NiAl6 (#166), (11-20)-oriented surface, 7.1 Å thick film by r²SCAN -> electron work function 4.21 eV
alpha-aluminum oxide, N(O) center, sublattice concentration 1/24 by PBEsol -> M_tot per cell 0.999 μB, largest atomic spin magnetic moment 0.506 μB
ReWS3Se (P3m1) by PBE+D3(BJ) (remark: doubtful: the average over energy may be far from the value at the Fermi level itself, and can even change the other way) -> electronic density of states near the Fermi level (within about 0.4 eV) 0.445 states/eV per atom
La4BiSb3 (#221), Sn(Bi) center, sublattice concentration 1/4 by MACE-MPA-0 (machine-learned potential) -> substitutional energy 1.02 eV